Simulation summary

## Zr4Al3 in P6/mmm, 0.2 at.% excess Al
PBEsol + transition-state theory with r²SCAN vibrations results
remark: the same calculation in r2SCAN missed its lab check on diffusion in compounds; leaves out a mechanism that could be faster; a lower path may exist
local Arrhenius slope −k$_B$ ∂ln D/∂(1/T) at 300 °C for net-transport, non-tracer D of whole formula units along c: 4.26 eV
log10 of the mass-transport (not tracer) diffusion coefficient of whole formula units in cm²/s at 100 °C along the c axis: -57.4
log10 of the mass-transport (not tracer) diffusion coefficient of whole formula units in cm²/s at 300 °C along the c axis: -37.3
log10 of the mass-transport (not tracer) diffusion coefficient of whole formula units in cm²/s at 400 °C along the c axis: -31.7

## SiCl$_3$I/C54-TiSi$_2$(131) (Si/Ti-terminated, axis convention a < b < c)
rev-vdW-DF2 results
remark: this method missed its lab check; an adsorbate has partly split; some starts fell apart, so it may be short-lived
adsorption energy, with more negative values meaning stronger binding: -2.29 eV
reaction energy of formation from gaseous HCl, SiH$_4$, HI and H$_2$: -5.29 eV

## non-crystalline In–Ga–Zn oxide with [In]:[Ga]:[Zn] = 1:3:6, O atom (bonded to 3 Zn; 3.21 Å from the defect) at an O vacancy holding one H (charge +1; as H on metal; the missing O was bonded to 2 Ga and 2 Zn; nearest metals Ga at 1.9 Å, Zn at 2.1 Å, Zn at 2.5 Å, Ga at 3.0 Å and Zn at 3.1 Å)
HSE06 on r²SCAN geometries results
remark: such values missed their lab check; a learned potential made the glass
¹⁷O NMR quadrupolar coupling parameter C_Q: 4.94 MHz

## gaseous (3-aminopropyl)triethoxysilane (APTES), C atom (bonded to 3 H and C; one of 3 alike), isolated-molecule calculation
PBEsol ΔSCF on r²SCAN+rVV10 geometries results
E$_B$(C 1s) (E$_{vac}$ = 0, calibrated to one experimental line): 290.30 eV
XPS chemical shift of C 1s vs. C bonded to 4 H in CH$_4$(g): -0.54 eV

## germanium, Si at an interstitial site, charge state +2, free-carrier scattering neglected
PBEsol (partly with r²SCAN force constants) + T-matrix and Boltzmann transport results
remark: the same calculation in r2SCAN missed its lab check on dopants that give free carriers; from a small supercell, whose images affect the defect strongly; the host's gap nearly or wholly closes in this functional
defect concentration giving Δκ$_L$/κ$_L$,0 = −10% at 300 K: 2.1e+19 cm⁻³
defect concentration giving Δκ$_L$/κ$_L$,0 = −50% at 300 K: 5.3e+20 cm⁻³

## reaction MoO2(acac)2(g) + 9 H2(g) → Mo(s) + 5 C2H4(g) + 6 H2O(g), acac: acetylacetonate
CCSD(T) with measured sublimation enthalpies results
ΔH$_r$ at 298 K: 0.08 eV

## gas-phase reaction WOCl4(PMe3) → WOCl4 + PMe3
a collision-limit estimate on ωB97M-V//PBE0-D3(BJ) results
remark: not checked against measurements
upper limit of log10 k∞ (k∞ in s⁻¹) at 200 °C: 7.3
upper limit of log10 k∞ (k∞ in s⁻¹) at 300 °C: 9.2
upper limit of log10 k∞ (k∞ in s⁻¹) at 400 °C: 10.6

## HfCo3B2 in P6/mmm, r2SCAN structure
r²SCAN+SOC + Boltzmann transport with a constant mean free path results
remark: the same calculation in r2SCAN missed its lab check; the lattice has imaginary phonons at 295 K in one or more functionals; so anisotropic that a polycrystal's value can lie far from the mean
n$_H$(295 K) from the magnitude of the mean Hall coefficient: 7.91 ×10²² cm⁻³
295 K Hall mobility per nm of MFP: 0.659 cm2/V·s

## atomic C adlayer on Si-terminated NbSi$_2$(10$\bar{1}$2), simulation cell of 1.53 nm² in the surface plane
RPBE//rev-vdW-DF2 results
remark: not checked against measurements; the surface itself rearranges; at best metastable in rev-vdW-DF2; lies above a mixture of thinner and denser layers in rev-vdW-DF2
average formation energy per adsorbate with respect to CH$_4$ and H$_2$ gases, 7.8 adsorbates/nm²: 2.55 eV
average formation energy per adsorbate with respect to CH$_4$ and H$_2$ gases, 9.1 adsorbates/nm²: 2.64 eV
average formation energy per adsorbate with respect to CH$_4$ and H$_2$ gases, 9.8 adsorbates/nm²: 2.66 eV

## Sn-doped anatase TiO$_2$ (1 Sn replacing Ti per 8 f.u.), stress-free, space group P-42m, the ideal anatase cell's axes a ≤ b, single domain at 0 K and fixed strain
DFT (PBEsol) results
remark: the same calculation in r2SCAN+rVV10 missed its lab check
differential permittivity along b averaged over fields from −1 to +1 MV/cm: 60.0
field-induced polarization along b at 1 MV/cm: 5.22 μC/cm2
b-axis energy storage density (ESD) at 1 MV/cm: 2.56 J/cm³

## amorphous Si3N4 with 4.3 NH2 and 4.3 NH per nm², Mo(C6H6)2 adsorbed on a full inhibitor layer of acetic acid (bound by AcOH + NH2* → C2H3O2* + NH3; 4.3 per nm²), less one molecule per cell,, 1.16 nm² cell
rev-vdW-DF2//r²SCAN+rVV10 results
remark: not checked against measurements; a structure isn't fully relaxed; one patch of a glass that a learned potential made; the slab has a lower form
E$_{ads}$ of the molecule (negative = bound): -0.73 eV

## am-InGaZnO$_4$, O atom (neighbours Ga at 1.83 Å (which has 4 O), Zn at 2.06 Å (5 O), In at 2.12 Å (5 O), Zn at 2.14 Å (5 O)), quenched structure 5, no defects, broadening of 1 eV, energy axis shifted so the ZnO peak matches experiment
LAK with a full core hole on r²SCAN geometries results
remark: such values missed their lab check; a learned potential made the glass
O K-edge onset energy (σ = 0.25 Mb): 532.51 eV
O K-edge absorption centroid position in the 528–548 eV window: 538.58 eV
O K-edge NEXAFS peak position (1st of 2): 535.4 eV
O K-edge absorption peak energy (2nd of 2 peaks): 544.0 eV